DFT results

| compound | symmetry | system | theory | remark | result |
|---|---|---|---|---|---|
| interstitial O defect in the near-interface region of an amorphous HfO2/monolayer WS2 stack | - | 3.7 Å into the amorphous HfO2 from interface 2, bonded to 2 Hf at charge 0, bonded to 4 Hf at charge -2 | HSE06+D3(BJ) | one site in one model; a metastable level; the defect moves or rebonds away from this site; its depth differs with its charge; this method missed its lab check; includes rebonding | configuration coordinate displacement ΔQ for the 0/-1 transition 22.7 amu^½ Å |
| gas-phase protolysis TaH3Cp2 + CH3CH2OH → TaH2(CH3CH2O)Cp2 + H2 | - | - | ωB97M-V//ωB97X-D3(BJ) | - | Eckart-barrier tunneling enhancement factor at the highest saddle point at 100 °C 1.4; Eckart-barrier tunneling enhancement factor at the highest saddle point at 200 °C 1.3; Eckart-barrier tunneling enhancement factor at the highest saddle point at 300 °C 1.2; Eckart-barrier tunneling enhancement factor at the highest saddle point at 400 °C 1.1 |
| interstitial C near the interface of SiO2 on 4H-SiC(1-100) | - | 0.6 Å into the amorphous SiO2 from interface 2, bonded to 1 O + 1 Si at charge +2, bonded to 3 Si at charge -2 | HISS | one site in one model; the same calculation in HSE06 missed its lab check | spacing of the (q/q−1) and (q+1/q) charge transition levels, U_eff = ε(q/q−1) − ε(q+1/q), at q = +1 0.99 eV |
| gas-phase reaction MoCp2 + Si(OH)(NH2)3 → MoH(OSi(NH2)3)Cp2 | - | second reactant: a molecular model of a silanol on nitride; surface modeled: silicon nitride | transition-state theory with Eckart tunneling on ωB97M-V//ωB97X-D3(BJ) | not checked against measurements; needs a change of spin, so may be far slower; another path, which needs no crossing of spins, may set the rate | common logarithm of the limiting high-pressure second-order rate constant in cm³/(molecule·s) at 100 °C via the singlet pathway -22.3; common logarithm of the limiting high-pressure second-order rate constant in cm³/(molecule·s) at 200 °C via the singlet pathway -21.2; common logarithm of the limiting high-pressure second-order rate constant in cm³/(molecule·s) at 300 °C via the singlet pathway -20.4; common logarithm of the limiting high-pressure second-order rate constant in cm³/(molecule·s) at 400 °C via the singlet pathway -19.8 |
| amorphous gallium zinc oxide with an atomic Ga:Zn ratio of 1:1 | - | O atom (bonded to 2 Ga and 2 Zn at 1.91 to 2.01 Å), defect-free, quenched sample 8 | r2SCAN | such values missed their lab check; a learned potential made the glass; the sign means little, as η is near 1 | ¹⁷O NMR quadrupolar coupling parameter C_Q 1.93 MHz; EFG tensor asymmetry 0.95 |
| Rh | Fm-3m | in compression along [110], other stresses relaxed | r2SCAN | past the first instability in r2SCAN | change in volume when compressed to 19% strain 0.1 %; change in volume when compressed to 20% strain 0.9 %; change in volume when compressed to 22% strain 1.8 % |
| Mn at the coincidence interface of Cu(111) with Mo(110) | - | one solute atom per 1.11 nm², matched at 10:8 surface cells, rotated by 5.3°, Mo strained by 0.3% and -1.7% | RPBE | the same calculation in r2SCAN missed its lab check; an idealized interface, with no sites tried inside the Mo; the conductor would break within itself first | Δ(2γ_int) per solute atom in the Rice-Wang model, solute on the Mo fracture surface (negative = embrittling) 0.42 eV |
| metal-ferroelectric-metal stack of (001)-oriented Pca2_1 Hf0.5Zr0.5O2 and Si-terminated WSi2(001) at zero bias | - | 8 cation planes thick, ordered alloy, tetragonal WSi2 strained to fit the film, abrupt single-domain model, polarization counted from cubic fluorite | RPBE on r2SCAN+rVV10 geometries | not checked against measurements | E⊥ in the film (normal to the film plane, negative if opposing P) 5.0 MV/cm |